Computed values

crystal & space group & method & remark & E_form [eV atom⁻¹] \\
\hline
Ag3SiTe4 & I-42m & GGA-PBEsol & - & 0.0 \\
Y2Pt3PdZn2 & P3m1 & N12 & - & -0.9 \\
Cs2PdHg2Cl8 & C2/m & PET-OMat-S (machine-learned potential) & doubtful: it includes the strain energy of another functional's geometry & -1.2 \\
BeHg3Te3S & R3m, No. 160 & HSE & doubtful: it includes the strain energy of another functional's geometry & -0.3 \\
Co3Fe5 & Pmm2, No. 25 & r²SCAN & - & 0.1 \\
Al3B4Sb5As2 & Imm2, No. 44 & r²SCAN & - & 0.2 \\
CTe2 & P42/mnm & rVV10 & - & 1.1 \\
Ca2AlO4 & I4/mmm, No. 139 & r²SCAN & - & -3.0 \\
Ag2Ni & P-3m1, No. 164 & GGA-PBEsol & - & 0.2 \\
W2ZrS2Se4 & P3m1, No. 156 & rev-vdW-DF2 & - & -0.8 \\
La2ScInO6 & C2/m & HSE & - & -3.1 \\
Y5Mo2Se12 & C2/m, No. 12 & GGA-PBEsol & - & -1.3 \\
CrFeRhGe & F-43m, No. 216 & RPA@PBEsol & doubtful: it includes the strain energy of another functional's geometry & -0.1 \\
As4GeS8 & F-43m, No. 216 & vdW-DF3-opt2 & - & -0.3 \\
Ru2IrO6 & P-3m1, No. 164 & r²SCAN+rVV10 & doubtful: it includes the strain energy of another functional's geometry & -0.9 \\
iron(III) sulfide & P-31c, No. 163 & r²SCAN & doubtful & -0.4 \\